Task: estimate the GGA-PBEsol result for a two-dimensional structure of Mo₂WTe₆ (remark: doubtful: the cell and its end members may not have kept one structure).
Answer: energy of mixing from MoTe2 and WTe2 as such sheets -1.018 meV/atom

Q: What does GGA-PBE give for a two-dimensional structure of MoW₃Te₈?
A: The energy of mixing from MoTe2 and WTe2 as such sheets is -0.463 meV/atom.

Q: What does HSE give for a two-dimensional structure of Mo₃WTe₈ (remark: doubtful: it includes the strain energy of another functional's geometry)?
A: The energy of mixing from MoTe2 and WTe2 as such sheets is -1.073 meV/atom.

Task: estimate the PET-OMat-S (machine-learned potential) result for a two-dimensional structure of MoWTe₄ (remark: doubtful: the cell and its end members may not have kept one structure).
Answer: energy of mixing from MoTe2 and WTe2 as such sheets -1.104 meV/atom